Q: What does DFT (r2SCAN) give for the (10-11) surface of WReSi2 (P-6m2)?
A: The specific surface energy is 2.6 J m-2.

Q: What does r2SCAN+rVV10 give for HfSn2S4 (Pnma)?
A: The smallest principal value of the conduction-band effective mass tensor is 0.24 m_e, the m*$_e$ along the heaviest axis is 11.3 m_e, the energy of the next band above the CBM at the same k-point, relative to the CBM is 0.08 eV, the minimum interband spacing to the next-higher band over near-edge electron states is 0.00 eV, the absolute CBM offset between spin channels is 0.00 eV and the hole effective mass in the lightest direction is 0.53 m_e.

Q: What does a fit to the RPA's screening (on r2SCAN's bands) give for ordered InSe$_{0.25}$S$_{0.75}$ (R3m, No. 160)?
A: The screening wave vector is 1.19 Å⁻¹.

Q: What does r2SCAN+U give for iron(II,III) oxide (Imma, No. 74)?
A: The density is 5.11 g cm⁻³.
When Fe3O4 (magnetite, Fd-3m) is measured, the density is 5.1 g/cm³ (293 K).

Q: What does r2SCAN+rVV10 give for Al4GeSiTe2 (I-4)?
A: The density is 3.65 g cm⁻³ and the cohesive energy of the solid is 3.82 eV/atom.

Task: estimate the r2SCAN+rVV10 result for Ag$_2$TeCl$_6$ (P$\bar{3}$1m, No. 162).
Answer: density 4.16 g cm⁻³, formation energy with respect to competing phases 21 meV per atom and cohesive energy of the solid 2.58 eV/atom

Task: estimate the Boltzmann equation in r2SCAN result for cristobalite-type boron phosphate (temperature: 300).
Answer: r2SCAN BTE lattice thermal conductivity at 300 K, averaged over x, y and z 55.15 W m-1 K-1, minimum over directions of the r2SCAN lattice thermal conductivity (LTC) at 300 K 49.6 W m-1 K-1, max-to-min anisotropy ratio of the phonon thermal conductivity at 300 K from r²SCAN BTE calculations 1.17, average frequency-normalised phonon linewidth at 300 K (Boltzmann transport, r2SCAN) 0.63 % and relative coherence contribution to the lattice thermal conductivity at 300 K (BTE, r2SCAN) 0.34 %

Task: estimate the DFT (r2SCAN) result for Sr$_2$Pd intermetallic (Pnma, No. 62).
Answer: magnetic moment 0.0 μ_B/atom

Task: estimate the r2SCAN+U result for TlPb2Mg2V3O12 (I41/acd).
Answer: density 6.20 g cm⁻³ and formation energy with respect to competing phases 9 meV per atom

Q: What does DFT (r2SCAN) give for a (10$\bar{1}$0)-oriented surface of zirconium oxide (Zr$_2$O) (P$\bar{3}$1m, No. 162)?
A: The specific surface energy is 1.9 J m-2.

Q: What does DFT (r2SCAN) give for Y$_3$N$_2$Te (P6$_3$/mmc, No. 194)?
A: The magnetic moment is 0.0 μ_B/atom.

Task: estimate the r2SCAN, of the electrons alone, at long wavelengths result for AlBaGa$_{3}$N$_{6}$Th (P1, triclinic).
Answer: Δn 0.074 and optical refractive index 2.477